Simulation summary

When the etch step (*O)2(*S)SiF + HF(g) + HF(g) → (*O)2SiF2 + *SH + HF(g) (HF breaking the Si-S back bond, with a second HF as the proton's relay; S in place of one of the site's O neighbours) on α-cristobalite SiO2(101) with 4.9 single silanols per nm² (1.63 nm² cell) is calculated with rev-vdW-DF2//r²SCAN+rVV10 (remark: not checked against measurements), the total binding energy of the two coadsorbed reactants relative to the free molecules and surface (negative if bound) is -1.05 eV, the relative energy of the separated products (separated reactants = 0) is 0.02 eV, the ΔE (separated reactants → adsorbed products) is -0.21 eV and the desorption energy of the gas-phase product is 0.24 eV.